Ca5MnSe6 in C2/m; HSE; V/N: 25 Å^3/atom
Ru5Si3 in Cmmm; PET-OMat-S (machine-learned potential); V/N: 13 Å^3/atom